HSE06 hybrid DFT run on M-type LuTaO4 (C2/c, No. 15), P_O center (4-fold site), doped with 3.12% phosphorus finished: computed widest gap in the density of states around EF = 1.757 eV, computed highest occupied to lowest unoccupied eigenvalue gap = 1.744 eV, total magnetic moment per cell = 1 Bohr magnetons, maximum local spin moment = 0.432 Bohr magnetons
HSE06 hybrid DFT run on TaMoReSe6, sheet finished: computed widest gap in the density of states around EF = 1.495 eV, computed highest occupied to lowest unoccupied eigenvalue gap = 1.495 eV
r2SCAN meta-GGA run on monoclinic HfV2O6 (C2/m, No. 12), Fe_V center, 1 out of 6 (remark: doubtful) finished: computed widest gap in the density of states around EF = 1.026 eV
r2SCAN+D4 run on GaAl4B3N8 (Cm), neutral N vacancy (site 3 of 8), 32-atom cell finished: computed widest gap in the density of states around EF = 2.202 eV, computed highest occupied to lowest unoccupied eigenvalue gap = 0.874 eV
r2SCAN+D3(BJ) run on Ga5AlP4As2 (Pm), N substituting for P (site 1 of 4), 1 in 8 finished: computed widest gap in the density of states around EF = 0.304 eV, computed highest occupied to lowest unoccupied eigenvalue gap = 0.304 eV
HSE06+D3(BJ) run on orthorhombic TiClI2 (Cmcm, No. 63), V_Cl[0] center, periodic cell with 32 atoms finished: computed widest gap in the density of states around EF = 0.770 eV, computed highest occupied to lowest unoccupied eigenvalue gap = 0.770 eV, total magnetic moment per cell = 7 Bohr magnetons, maximum local spin moment = 0.902 Bohr magnetons
GGA-PBEsol run on tetragonal Sr3SiO5 (P4/ncc, No. 130), Rb_Sr center (6-fold site), 1 out of 12 finished: computed widest gap in the density of states around EF = 4.010 eV, computed highest occupied to lowest unoccupied eigenvalue gap = 0.000 eV
DSH run on rhombohedral Sr3YRhO6 (R-3c, No. 167), Mn_Rh center, 1 out of 4 finished: computed widest gap in the density of states around EF = 5.221 eV, computed highest occupied to lowest unoccupied eigenvalue gap = 5.221 eV, total magnetic moment per cell = 4 Bohr magnetons, maximum local spin moment = 3.643 Bohr magnetons